Calculated properties

YCuHfS4 (001) surface (Imma), outermost layer Cu, subsurface 2 S, from the bulk band edges by HSE06 → electron affinity 4.70 eV
Ag2GaAlS4 (110) surface (I-4), outermost layer S, subsurface AgAl, from the bulk band edges by r²SCAN → electron affinity 4.20 eV